1. one Fe atom on free-standing monolayer 1H-WS2 with O in place of one S of the upper face: HSE06+rVV10 on r²SCAN+rVV10 geometries (remark: the same calculation in r2SCAN+rVV10 missed its lab check; the path crosses beside the opening) saddle-point energy for permeation relative to the free atom 1.82 eV, transition-state energy of through-layer migration, adatom on the pristine layer as reference 2.45 eV